Q: What does DFT-PBEsol give for Mn on Si's site in 4H-SiC (P63mc) (4H polytype, quasi-cubic (k) Si site, charge -2, 5 unpaired electrons)?
A: The on-site force constant of Mn along the softest direction is 14.0 eV/Å², the intermediate principal on-site spring constant k_mid of manganese is 14.1 eV/Å² and the largest eigenvalue of the on-site force-constant matrix of Mn is 15.8 eV/Å².